First-principles data

| Crystal | Space group | Method | Theoretical E_gap [eV] |
|---|---|---|---|
| ordered Sr0.5Ca0.5Bi2O4 | Cm | DFT (LDA) | 2.54 |
| ordered Al0.5In0.5GaS2Se | P1 | DD-RSH-CAM | 2.10 |